VSn$_{2}$Se$_{6}$ (C2/m), +3% uniaxial strain along [010]; MS-PBEl; density of states within about 0.2 eV of the Fermi level: 0.318 states/eV per atom; spin polarisation near the Fermi level: 62.78 %; largest spin moment on one atom: 1.529 μB
SnSi4C3Ge2 (Imm2); r2SCAN+rVV10; density of states within about 0.2 eV of the Fermi level: 0.145 states/eV per atom
La$_{2}$Al$_{2}$Ge (Cmcm); LAK; density of states within about 0.2 eV of the Fermi level: 0.673 states/eV per atom
CsEuTe$_{2}$ (P6$_{3}$/mmc), +1.2% uniaxial strain along [0001]; r2SCAN; density of states within about 0.2 eV of the Fermi level: 0.828 states/eV per atom; spin polarisation near the Fermi level: 75.68 %; largest spin moment on one atom: 6.287 μB; energy relative to the unstrained cell: 0.509 meV/atom; uniaxial stress, positive in tension: 0.351 GPa
Pt3Pd2Cu (P-3m1); r2SCAN; density of states within about 0.2 eV of the Fermi level: 1.451 states/eV per atom
CaCu$_{2}$Al (R-3m); WC; density of states within about 0.2 eV of the Fermi level: 0.452 states/eV per atom; mean Fermi velocity: 7.239 10⁵ m/s
MnFeHfSi$_{2}$ (I-4m2); r2SCAN; density of states within about 0.2 eV of the Fermi level: 0.410 states/eV per atom; spin polarisation near the Fermi level: 27.98 %; largest spin moment on one atom: 2.774 μB
ScCu2Co (P4/mmm), on the lattice of ScIr2Co; PBEsol; density of states within about 0.2 eV of the Fermi level: 0.360 states/eV per atom; mean Fermi velocity: 3.633 10⁵ m/s; largest spin moment on one atom: 0.000 μB